* bare anatase-phase TiO2 (101) substrate, surface Ti atom (bonded to 5 O, and to F of the adsorbate; 0.7 Å below the adsorbate-free surface's top heavy atom; one of 2 alike) beside intact adsorbed ClF3, coverage 0.86 per nm²: r²SCAN+rVV10 (remark: at best metastable, as a reacted form is lower) shortest bond length Ti-O 1.82 Å, longest bond length Ti-O 2.05 Å, bond length Ti-F (to the adsorbate) 2.18 Å